DFT results

Formula & Symmetry & Case & Method & Remark & Result \\
\hline
gas-phase dissociative electron attachment e⁻ + Ti(tBu)(OMe)3 → Ti(OMe)3 + tBu⁻ & - & - & PBE0-D3(BJ)//ωB97X-D3(BJ) & not checked against measurements & thermochemical threshold at 0 K 2.18 eV \\
Ru(cyclo[CCHCHCHCH])Cp adsorbed on Al/Ru-terminated RuAl(110) & - & - & RPBE//rev-vdW-DF2 & the same calculation in rev-vdW-DF2 missed its lab check; an adsorbate's ring lies on the surface, and has nearly left its metal & formation energy referenced to solid Ru and gas-phase CH4 and H2 12.70 eV \\
the reaction RuCl4* → RuCl3* + Cl* on Ru(0001) precovered with 4.9 C2H5 per nm² & - & 1.02 nm² cell & harmonic transition-state theory on rev-vdW-DF2 & this method missed its lab check on clean surfaces' barriers; the layer rearranges into a higher form than its reference, and a lower one may exist; the layer has a lower arrangement that the search missed; the barrier may be too high, as the path starts above the reactants' lowest state; the search may have missed a lower arrangement of the layer; may be too fast, as any rise to the separated fragments isn't counted & log10 of the forward rate constant in s⁻¹ at 200 °C 2.7; log10 of the forward rate constant in s⁻¹ at 300 °C 4.4; log10 of the forward rate constant in s⁻¹ at 400 °C 5.7 \\
Ni(iPr-dad)2 adsorbed on Al/Ni-terminated NiAl(110) precovered with 8.5 H per nm² & - & 1.64 nm² cell, iPr-dad: 1,4-diisopropyl-1,4-diazabutadiene & RPBE//rev-vdW-DF2 & the same calculation in rev-vdW-DF2 missed its lab check on clean surfaces & chemisorption or physisorption energy (negative if bound) 0.45 eV; E_ads − E_ads(clean surface), positive if weaker 0.01 eV \\
Si2N2O & Cmc21 & Al on Si's site next to B on Si's site, charge 0, spin 1, about C1 symmetry, nucleus: Al with 1 O at 1.70 Å and 3 N at 1.81 to 1.93 Å, part of the defect, 1.93 Å from the atom with the most spin & DD-PBE0 on HSE06 geometries & the isotropic part lacks core polarization & isotropic hyperfine parameter a for ²⁷Al -12.7 MHz; axial part b of the aluminum-27 hyperfine interaction (A∥ = A_iso + 2b) 0.34 MHz \\
•N≡Ga3 dangling bond with an added F, near the interface of Si3N4 on polar-face GaN & - & interface 2 (Si3N4 on N-polar GaN(000-1)), 1.0 Å into the GaN & r2SCAN & one site in one model; a lower structure may be missing; the passivant doesn't stay bonded at the defect; the defect moves or rebonds away from this site; a nearby site is lower; a lower state of another sort isn't counted; its depth differs with its charge; the same calculation in HSE06 missed its lab check & ε(0/-1) − E_VBM, GaN 0.31 eV \\
initially bare bixbyite Y2O3(111) after replacing 4.6 O per nm² with S & - & reaction O(surface) + 1/2 S2(g) → S(surface) + 1/2 O2(g), A = 1.94 nm² per surface cell & RPBE//r2SCAN+rVV10 & not checked against measurements; a rebuilt layer, which a real surface needn't reach & average ΔE of reaction over the coverage range from zero to the present coverage 1.71 eV \\
amorphous gallium-zinc oxide (2:1 Ga:Zn) & - & Ga atom (bonded to 4 O; 3.70 Å from the defect) at interstitial H (charge -1; as H on metal; nearest metals Ga at 1.6 Å, Zn at 1.8 Å, Zn at 3.0 Å, Ga at 3.4 Å and Ga at 3.4 Å) & r2SCAN & such values missed their lab check; a learned potential made the glass; usually not the lowest form at this charge & quadrupole interaction constant C_Q of the ⁷¹Ga nucleus -14.8 MHz; quadrupole asymmetry parameter η 0.65 \\
amorphous indium-gallium oxide (2:1 In:Ga) & - & Ga atom (bonded to 5 O; 3.71 Å from the defect) at an O vacancy holding one H (charge +1; as H on metal; the missing O was bonded to 2 In and 2 Ga; nearest metals Ga at 2.0 Å, In at 2.0 Å, In at 2.2 Å, Ga at 2.5 Å and Ga at 3.7 Å) & r2SCAN & such values missed their lab check; a learned potential made the glass & quadrupole interaction constant C_Q of the ⁷¹Ga nucleus 11.5 MHz; quadrupole asymmetry parameter η 0.37 \\
bare monoclinic HfO2(-111) & - & surface Hf atom (bonded to 6 O, and to C of the adsorbate; 0.9 Å below the adsorbate-free surface's top heavy atom; one of 2 alike) beside the adsorbed product of the step CCTBA → CO* + C11H10Co2O5* (CCTBA dissociates at its Co-C bond), coverage 0.76 per nm² & r2SCAN ΔSCF on r2SCAN+rVV10 geometries & its lab check passed, but had no case like this; the product may have lower forms; less sure, as electrons probably drifted into a level that the hole pulls down; less sure for a transition metal in a compound & XPS chemical shift of Hf 4f7/2 from the substrate component -0.14 eV; relaxation contribution to the Hf 4f7/2 chemical shift with respect to the substrate peak -0.07 eV \\
reaction in which the F⁻ anion splits the Si–O bond of SiF3–OAl(OH)2(H2O) (a cluster model of aluminum silicate) in water & - & 3 additional explicit water molecules, 1 M etchant, associative mechanism & PBE0-D3(BJ)/SMD//B3LYP-D4 & this method missed its lab check; the change with temperature is unreliable; the metal has fewer neighbors than in many solids, so may react far more easily than its film; the metal may hold too few waters; forms with a further bridge, which can be much lower, were left out & log10 of the reaction rate per bond in 1/s from the Eyring equation at 80 °C with 1 M etchant 8.0 \\
rutile SnO2 & - & Y substitutional on Sn (YSn), charge +1, spin 1, about C2v symmetry, nucleus: O with 2 Sn at 2.04 Å and 1 Y at 2.18 Å, 3.01 Å from the atom with the most spin, mean of 2 alike & HSE06 & - & oxygen-17 hyperfine interaction tensor eigenvalue closest to zero 0.33 MHz; intermediate-magnitude principal value of the ¹⁷O hyperfine tensor -1.57 MHz; largest-magnitude principal value of the ¹⁷O hyperfine tensor -6.35 MHz; core correction A_1c to the ¹⁷O Fermi-contact hyperfine coupling 2.19 MHz \\
Na at the coincidence interface of Cu(111) with β-Si3N4(0001) & - & most stable interstitial site, one solute atom per 0.50 nm², matched at 9:1 surface cells, rotated by 0°, Si3N4 strained by -0.3% and -0.3% & r2SCAN & not checked against measurements; an idealized interface, with no sites tried inside the Si3N4 & impurity segregation energy with respect to the substitutional position in bulk Cu (negative = attractive) -0.31 eV \\
amorphous phase of In-Ga-Zn-O with 3:1:2 cation stoichiometry & - & Zn atom (bonded to 4 O; 3.59 Å from the defect) at an O vacancy with one H 4.4 Å away (charge -1; as H on metal; the missing O was bonded to 3 In; the metals nearest to the vacant site are In at 1.5 Å, In at 2.2 Å, Ga at 2.5 Å, In at 2.7 Å and In at 3.5 Å) & LAK on r2SCAN geometries & such values missed their lab check; a learned potential made the glass; it may ionize in a larger cell; metals trap two of the electrons, and in HSE06 such forms are almost never as stable as charge +1; includes a lasting rearrangement of the glass & C_Q (e²qQ/h) of ⁶⁷Zn 15.3 MHz \\
the first intermediate in the aqueous cleavage of the Si-N bond of Si(CH3)(NH2)2-NHSiH3 (a cluster model of SiCN) by HF2⁻ with NH4⁺ & - & 3 further explicit waters, etchant at 1 mol/L, its parts already together, associative path; at this point: adduct & ωB97M-V/SMD//B3LYP-D4 & - & WBI of the Si–N bond to the leaving group 0.76; IAO atomic charge at the Si centre 1.71 e; IAO charge q(N) of the leaving atom -1.18 e; Si–F Wiberg index for the newly created bond 0.46 \\
the gas-phase dissociative ionization e⁻ + SbMe2(NEt2) → SbMe2 + NEt2⁺ (rearranged) + 2 e⁻ & - & - & ωB97M-V//ωB97X-D3(BJ) & not checked against measurements & thermochemical threshold at 0 K 7.27 eV \\